DFT results

We ran r2SCAN on HSE06 geometries on La on Hf's site next to a vacancy of O in HfZrO4 (Pc) (polar orthorhombic phase, Hf and Zr in alternate (001) planes, charge +2, spin 1/2, on the O site with 2 Hf and 1 Zr at a mean 2.11 Å, about C1 symmetry, nucleus: O with 2 Hf at 2.05 to 2.12 Å and 1 Zr at 2.16 Å, 2.68 Å from the atom with the most spin) (remark: the defect's images may have set the spin's place; in a test radical the isotropic part was over 25% off the all-electron value) and found that its ¹⁷O isotropic hyperfine coupling constant is -9.68 MHz and its axial component of the ¹⁷O hyperfine tensor, (A∥ − A_iso)/2 is -9.80 MHz.
When Zr on Hf's site next to interstitial N in monoclinic HfO2 (P21/c) (charge 0, spin 1/2, about C1 symmetry, nucleus: O with 3 Hf at 2.04 to 2.15 Å, 2.51 Å from the atom with the most spin) is calculated with HSE06 (remark: this charge is never the stable one), the ¹⁷O isotropic hyperfine coupling constant is -14.7 MHz, the axial component of the ¹⁷O hyperfine tensor, (A∥ − A_iso)/2 is -8.73 MHz, the ¹⁷O CQ is 0.91 MHz, the EFG asymmetry parameter η is 0.89, the local spin population from Voronoi analysis is 0.049 electrons and the PAW-sphere s spin population of the atom is 0.002 electrons.